With PET-MAD-S 1.6 (machine-learned potential), we obtain for a neutral missing Hf atom (v_Hf) in ZrHf3C4 in Pm-3m, #221 (32-atom cell, from the pure elements) (remark: doubtful: the cell's symmetry or starting geometry may have kept it from a lower structure) a ΔE_f of 9.16 eV. Calculations on a slab cut parallel to the (10-10) plane of Ga3Zn6Sr2 (about 13 Å thick (on the ordered crystal's own axes), with Tl for the outermost Ga) with DFT (PBEsol) yield a DOS within ~0.2 eV of E_F of 0.375 states/eV per atom. With rev-vdW-DF2, we obtain for Bi2Te2S in C2/m, #12 a shear modulus (VRH average) of 19.57 GPa, an isotropic Young's modulus in the Voigt–Reuss–Hill (VRH) scheme of 48.71 GPa and a ν_VRH of 0.244. With r2SCAN meta-GGA, we obtain for Ga on the Sn site (Ga_Sn) (site 1 of 3) in Sn6Nb6Ca in P6/mmm, #191 (1 in 12) a lattice constant a of 5.778 Å, a cell length c of 9.676 Å, a mean dopant–neighbour distance over the 6 closest atoms of 2.889 Å and a volumetric strain based on volume per atom of -0.851 %. Calculations on a nanosheet of ReMoS3Se in Cm, #8 (1 layer) with r2SCAN+D3(BJ) (remark: doubtful) yield an electron work function of 4.28 eV. Calculations on Na on the Ca site (Na_Ca) in a sheet of CaFAt (1 in 8) with r2SCAN meta-GGA (remark: doubtful: the moment doesn't fit the electron count, so bands are partly filled on this k-mesh) yield a total spin moment m_s of the cell of 0.635 Bohr magnetons and a highest spin magnetic moment among all atomic sites of 0.111 Bohr magnetons. Calculations on a (110)-oriented surface of V2Ti2ZrN5 in I4/mmm, #139 (8.5 Å film) with vdW-DF-cx yield a DOS within ~0.2 eV of E_F of 0.577 states/eV per atom. With DFT (PBEsol), we obtain for a (010)-oriented surface of VTi2Si3 in Amm2, #38 (5.6 Å film) a surface formation energy of 2.27 J/m². With r2SCAN meta-GGA, we obtain for a (010)-oriented surface of Pd2ZrSi2 in Cmc21, #36 (5.6 Å film) a surface formation energy of 1.93 J/m². With r2SCAN+rVV10, we obtain for a (010)-oriented surface of NiGeP3 in Cc, #9 (5.3 Å film) a surface formation energy of 1.16 J/m². Calculations on MgNd2TiO6 in P21/c with HSE06 hybrid DFT yield a magnetic moment per atom of 0.60 μB per atom. With r2SCAN meta-GGA, we obtain for Si on the Ge site (Si_Ge) in Al3PdCa3Ge2 in P31m, #157 (1 in 6) a lattice constant a of 6.938 Å, a cell length c of 4.390 Å, a mean dopant–neighbour distance over the 9 closest atoms of 2.912 Å and a volumetric strain based on volume per atom of -0.273 %. With r2SCAN-L, we obtain for Pt6S7O in R32 a DOS within ~0.4 eV of E_F of 1.008 states/eV per atom. Calculations on a neutral K interstitial in KRuTeO6 in P312 (27-atom cell) with PBEsol+DMFT (remark: not the ground state) yield a largest persistent d-electron local moment in the paramagnet of 2.350 Bohr magnetons and a largest instantaneous d-shell magnetic moment of 2.670 Bohr magnetons. With HSE06+D3, we obtain for Hf4Te3SeH4I4 in R3m, #160 a computed band-gap energy of 2.10 eV. Calculations on a neutral missing Cr atom (v_Cr) in Pd5CrP in P4/mmm, #123 (28-atom cell) with HISS yield a DOS within ~0.4 eV of E_F of 0.241 states/eV per atom, a spin polarisation of the electronic states near the Fermi level of 11.74 %, a total spin moment m_s of the cell of 10.51 Bohr magnetons and a highest spin magnetic moment among all atomic sites of 3.577 Bohr magnetons. Calculations on InZr2N in P63/mmc, #194 with r2SCAN+SOC yield a DOS within ~0.4 eV of E_F of 0.387 states/eV per atom. Calculations on Bi substituting for Te in CsTe in Pbam (1 in 16) with HSE06 hybrid DFT yield a substitution energy E_sub of 1.15 eV. Calculations on a neutral missing Mg atom (v_Mg) in AlAu5Mg in P4/mmm, #123 (28-atom cell, from the pure elements) with OFR2 (remark: doubtful: it includes the strain energy of another functional's geometry) yield a ΔE_f of 2.12 eV. With r2SCAN meta-GGA, we obtain for Co substituting for Ru in Mg2RuPt9 in P4/mmm (1 in 4) a spin polarisation of the electronic states near the Fermi level of 5.02 % and a highest spin magnetic moment among all atomic sites of 2.334 Bohr magnetons. With DFT (PBEsol), we obtain for a (010)-oriented surface of IrY2Si in Amm2, #38 (6.2 Å film) a computed band-gap energy of 0.00 eV. Calculations on the (10-10) surface of Hf3RhCo2Al3 in P-62m (17.8 Å film) with r2SCAN meta-GGA yield a surface formation energy of 2.38 J/m². With r2SCAN meta-GGA, we obtain for Se substituting for Sb (site 5 of 5) in Ga5AlPSb5 in P1 (1 in 10) (remark: doubtful) a substitution energy E_sub of -0.35 eV. With r2SCAN meta-GGA, we obtain for a neutral H interstitial in CoI3 in C2/m (32-atom cell, I-rich) (remark: doubtful: it includes the strain energy of another functional's geometry) a ΔE_f of 0.90 eV.